Calculated properties

When SmNi2Si2 in I4/mmm is calculated with r2SCAN, the Sm-5d N(E_F) per eV per Sm atom is 0.67, the Ni-3d N(E_F) per eV per Ni atom is 0.73 and the Si-3p N(E_F) per eV per Si atom is 0.32.
When Ga2NiRu in Fm-3m is calculated with r2SCAN, the Ni-3d N(E_F) per eV per Ni atom is 0.58, the Ru-4d N(E_F) per eV per Ru atom is 0.73, the Ga-4s N(E_F) per eV per Ga atom is 0.023 and the Ga-4p N(E_F) per eV per Ga atom is 0.16.
When As3CuPt4Y2 in P-4m2 is calculated with r2SCAN, the Y-4d N(E_F) per eV per Y atom is 0.62, the Pt-5d N(E_F) per eV per Pt atom is 0.36, the Cu-3d N(E_F) per eV per Cu atom is 0.16, the As-4s N(E_F) per eV per As atom is 0.074 and the As-4p N(E_F) per eV per As atom is 0.32.
We ran r²SCAN+rVV10 on InPSr in Pnma and found that its Sr-4d N(E_F) per eV per Sr atom is 0.060, its In-5s N(E_F) per eV per In atom is 0.014, its In-5p N(E_F) per eV per In atom is 0.093 and its P-3p N(E_F) per eV per P atom is 0.035.